Simulation summary

crystal, system, functional, ΔE_sub [eV]
antiperovskite Mn4N, "In-on-Mn substitution (12-fold site), 1 in 32", r2SCAN+rVV10, -1.14